First-principles data

PBEsol on HSE06 geometries predicts that Ni incorporated on the In sublattice (NiIn) in c-diindium trioxide (charge -1, spin 1, on the In site with 6 O at a mean 2.18 Å, about S6 symmetry) has a net spin on all the In atoms of -0.05 electrons, a net spin on all the Ni atoms of 1.64 electrons and a net spin on all the O atoms of 0.42 electrons. HSE predicts that a vacancy on the P sublattice (VP) in zinc-blende indium monophosphide (F$\bar{4}$3m, cubic) (charge +2, spin 1/2, about C3v symmetry) (remark: this charge is never the stable one) has a net spin on all the In atoms of 0.73 electrons and a net spin on all the P atoms of 0.27 electrons.